Calculated properties

When I2TaTe2 (space group C2/m, No. 12) is calculated with optB86b-vdW, the volume is 31.6 Å³ per atom. When Ga3I (space group I-42d, No. 122) is calculated with r²SCAN+rVV10, the volume is 29.4 Å³ per atom. When Hf2O2SeS (space group P21) is calculated with DFT (r2SCAN), the volume is 15.8 Å³ per atom. We ran DFT (r2SCAN) on C2TiW (space group P-6m2, No. 187) and found that its volume is 10.2 Å³ per atom. We ran DFT (PBEsol) on Cu2Ni10Y5 (space group Imm2, No. 44) and found that its volume is 15.3 Å³ per atom. We ran r²SCAN+U on CuVO3 (space group P-1) and found that its volume is 11.4 Å³ per atom. We ran r²SCAN+rVV10 on Ac2CaTe6Zr (space group P2_1/c, No. 14) and found that its volume is 34.7 Å³ per atom. When CuPdTa8 (space group R-3m, No. 166) is calculated with r²SCAN+rVV10, the volume is 17.0 Å³ per atom.